{"compound": "Sr2Na4Se3S", "space_group": "Cm", "method": "BEEF-vdW", "formation energy referenced to the P-3m1 phases of SrNa₂S₂ and SrNa₂Se₂ [meV atom⁻¹]": 4.504}
{"compound": "Na₂SSeSr", "space_group": "C2/m, monoclinic", "method": "LDA", "remark": "doubtful: it includes the strain energy of another functional's geometry", "formation energy referenced to the P-3m1 phases of SrNa₂S₂ and SrNa₂Se₂ [meV atom⁻¹]": 6.683}
{"compound": "Na₄S₃SeSr₂", "space_group": "Cm, monoclinic", "method": "r2SCAN", "formation energy referenced to the P-3m1 phases of SrNa₂S₂ and SrNa₂Se₂ [meV atom⁻¹]": 4.123}